a-InGaZnO4 cooled at a rate of 270 × 10¹² K/s, Zn atom (neighbours O at 1.91, 1.96, 1.99 and 2.03 Å; nearest metal Zn at 3.05 Å), quenched structure 6, no defects by HSE06 ΔSCF on r²SCAN geometries (remark: not checked against measurements; a learned potential made the glass) -> Zn 2p XPS binding energy shift vs. the mean over Zn atoms in the defect-free film -0.53 eV